Q: What does HSE06 on r2SCAN+rVV10 geometries give for a free-standing (001) film of 5 cation layers cut from tetragonal (P42/nmc) HfO2 (indexed on a 3.6 × 3.6 × 5.2 Å cell, bare) (remark: this method missed its lab check; it may have no barrier to the lower form; only metastable; the k-mesh can miss a band edge)?
A: The depth of the bulk valence band maximum below the average of the two surface vacuum levels is 9.02 eV.

Task: estimate the HSE06 on r2SCAN geometries result for an In atom (bonded to 6 O; to 5 O without the defect; 2.86 Å from the defect) at interstitial H (charge -1; as a hydroxyl; nearest metals Zn at 2.5 Å, Ga at 2.7 Å, Ga at 2.8 Å, Zn at 2.8 Å and In at 2.9 Å) in InGaZnO4 quenched into the amorphous state at 3 K ps⁻¹ (remark: such values missed their lab check, which had only other elements; a learned potential made the glass; metals trap two of the electrons, and in HSE06 such forms are almost never as stable as charge +1).
Answer: nuclear quadrupole interaction constant C_Q(¹¹⁵In) 67 MHz

Task: estimate the PBEsol on HSE06 geometries result for a vacant Al site (Vac_Al) in wurtzite aluminium nitride [No. 186] (charge -1, spin 1, about Cs symmetry, nucleus: Al with 4 N at 1.86 to 1.90 Å, 1.89 Å from the atom with the most spin) (remark: the isotropic part lacks core polarization).
Answer: isotropic ²⁷Al HFCC -9.50 MHz and b(²⁷Al) = (A_∥ − A_iso)/2 0.53 MHz

Task: estimate the HSE06 on r2SCAN+rVV10 geometries result for the perovskite polymorph of CaHfO3 (P21/m phase, (001) film, biaxial strain of +3%) (remark: not checked against measurements).
Answer: computed band gap 6.00 eV

Task: estimate the r2SCAN+rVV10 result for a single Mo adatom on the Mo_0.75Sn_0.25 surface alloy on Mo(110) (alloyed in the top layer only) (remark: the added element's arrangement is assumed).
Answer: d(ad–Mo), shortest, most stable site 2.41 Å, vertical adatom height in the most favourable adsorption site, referenced to the clean surface's outermost atom 1.24 Å, Bader charge in the most favourable adsorption site -0.05 e and magnitude of the adatom's Hirshfeld magnetic moment (spin only) at the lowest-energy site 0.00 Bohr magnetons

Q: What does optB88-vdW//r2SCAN+rVV10 give for an inhibitor layer of acetic acid (bound by AcOH + OH* → C2H3O2* + H2O) on methylated a-SiO2 (SiOCH model) with 2.8 Si-CH3 and 1.4 OH per nm² (cell footprint 1.45 nm²) (remark: r2SCAN+rVV10 missed its lab check on layers' densities and losses; another form might fill its gaps; one patch of a glass that a learned potential made; the slab may have a lower form)?
A: The θ_sat, until sites run out or further molecules gain over 0.6 eV less than the first is 0.7 molecules per nm².

Task: estimate the LAK on r2SCAN geometries result for a Zn atom (bonded to 4 O; 3.43 Å from the defect) at an O vacancy (charge 0; the missing O was bonded to 2 In and 1 Zn; nearest metals In at 1.7 Å, Zn at 1.8 Å, In at 1.9 Å, In at 3.3 Å and Zn at 3.3 Å) in amorphous multicomponent oxide with In, Ga and Zn cations in a mole ratio of 3:1:1 (remark: such values missed their lab check; a learned potential made the glass; it may ionize in a larger cell; includes a lasting rearrangement of the glass).
Answer: ⁶⁷Zn NQCC (C_Q) 32.3 MHz

Task: estimate the LAK on r2SCAN geometries result for an O atom (bonded to 3 Zn; 2.51 Å from the defect) at interstitial H (charge -1; as H on metal; nearest metals Zn at 1.5 Å, Zn at 1.9 Å, Zn at 2.3 Å, In at 2.7 Å and Zn at 3.3 Å) in amorphous multicomponent oxide with In, Ga and Zn cations in a mole ratio of 2:1:2 (remark: such values missed their lab check; a learned potential made the glass; usually not the lowest form at this charge; includes a lasting rearrangement of the glass).
Answer: ¹⁷O C_Q 3.46 MHz

Q: What does r2SCAN+rVV10 give for AlMe2(OiPr) adsorbed on bare bixbyite Y2O3(111) (coverage 0.52 per nm², intact) (remark: not checked against measurements; counts from the monomer, though the vapour can be largely dimers)?
A: The adsorption energy, negative when adsorption is favourable is -3.78 eV.

Task: estimate the r2SCAN-D4//ωB97X-D3(BJ) result for the gas-phase dissociative ionization e⁻ + YCl2(OiPr) → YCl2⁺ + OiPr + 2 e⁻ (remark: not checked against measurements).
Answer: 0 K thermochemical threshold energy 11.46 eV

Q: What does harmonic transition-state theory on rev-vdW-DF2 give for the reaction Al(acac)(CH3)2* → Al(CH3)2* + acac* on Ru(0001) (acac: acetylacetonate) (remark: this method missed its lab check on barriers; a pose with a barely broken bond is lower; only an estimate, as no saddle converged; further bonds break past the saddle)?
A: The log10 of the forward rate coefficient in s⁻¹ at 200 °C is 3.5, the log10 of the forward rate coefficient in s⁻¹ at 300 °C is 5.5 and the log10 of the forward rate coefficient in s⁻¹ at 400 °C is 6.9.

Q: What does LC-ωPBE + transition-state theory with a kT/h prefactor give for a Ge dangling bond, two Ge and one Si backbonds, near the SiO2/Si0.25Ge0.75(001) interface with relaxed Si0.25Ge0.75 (0.5 Å into the Si0.25Ge0.75 from interface 2, total charge 0, reaction: Ge• + H2 → Ge-H + H) (remark: one path at one site in one model; the released atom ends up bonded, not free; more than one step, with one saddle converged; the same calculation in HSE06 missed its lab check)?
A: The lg(k_f/s⁻¹), ZPE-corrected, at 125 °C is -2.4 and the lg(k_f/s⁻¹), ZPE-corrected, at 400 °C is 4.1.

Task: estimate the r2SCAN-D4//ωB97X-D3(BJ) result for the gas-phase dissociative ionization e⁻ + BMe2(NCO) → BMe(NCO) + CH3⁺ + 2 e⁻ (remark: not checked against measurements).
Answer: 0 K thermochemical threshold energy 14.16 eV

Task: estimate the optB88-vdW//rev-vdW-DF2 result for Co/Si-terminated CoSi2(110) with adsorbed CH3CH (remark: the same calculation in rev-vdW-DF2 missed its lab check).
Answer: formation energy relative to CH4(g) and H2(g) 0.93 eV

Q: What does PBEsol on r2SCAN+rVV10 geometries give for rutile TiO2 with 3 Sc for Ti and 1 interstitial Sc in 16 formula units (lowest arrangement found, stress-free, space group P1, the ideal rutile cell's axes a ≤ b) (remark: this method missed its lab check; the rutile cell can't hold a distortion that may lower it)?
A: The optical relative permittivity parallel to a is 5.93, the bb component of the electronic dielectric tensor is 5.83 and the cc component of the high-frequency dielectric tensor ε_∞ is 6.97.

Q: What does rev-vdW-DF2 give for the reaction cyclo[C(CH2CH3)(O)CHCHCHCH]* → (EtCp)* + O* on Rh(111) (remark: not checked against measurements)?
A: The reaction energy with each species adsorbed separately is -1.02 eV.